Simulation summary

compound & space group & case & theory & result \\
\hline
wurtzite AlN & P63mc & Y on Al's site next to interstitial N, charge +2, spin 1/2, about C1 symmetry, nucleus: N with 1 N at 1.19 Å, 2 Al at 1.96 to 2.00 Å and 1 Y at 2.42 Å, part of the defect, 1.19 Å from the atom with the most spin & hybrid DFT (HSE06) & ¹⁴N Fermi contact hyperfine constant 1.84 MHz; dipolar hyperfine coupling T of ¹⁴N (A∥ = A$_{iso}$ + 2T) 17.0 MHz; ¹⁴N NQCC 3.39 MHz; quadrupolar asymmetry parameter η$_Q$ 0.44; Voronoi spin population of the atom 0.280 electrons; s-orbital spin population in the atom's PAW sphere 0.004 electrons \\
GaN & - & Cd atom occupying a Ga lattice site, charge 0, spin 1/2, about Cs symmetry, nucleus: N with 3 Ga at 1.90 to 1.92 Å and 1 Cd at 2.14 Å, 3.56 Å from the atom with the most spin, mean of 2 alike & PBEsol on HSE06 geometries & ¹⁴N Fermi contact hyperfine constant 1.18 MHz; dipolar hyperfine coupling T of ¹⁴N (A∥ = A$_{iso}$ + 2T) 2.58 MHz; ¹⁴N NQCC -0.82 MHz; Voronoi spin population of the atom 0.050 electrons \\
zinc-blende BN & - & Si atom occupying a B lattice site complexed with a Mg atom occupying a B lattice site, charge +1, spin 1/2, about Cs symmetry, nucleus: N with 4 B at 1.56 to 1.57 Å, 2.31 Å from the atom with the most spin, mean of 2 alike & hybrid DFT (HSE06) & ¹⁴N Fermi contact hyperfine constant 5.85 MHz; dipolar hyperfine coupling T of ¹⁴N (A∥ = A$_{iso}$ + 2T) 4.95 MHz; ¹⁴N NQCC 0.62 MHz; quadrupolar asymmetry parameter η$_Q$ 0.05; Voronoi spin population of the atom 0.076 electrons; s-orbital spin population in the atom's PAW sphere 0.003 electrons \\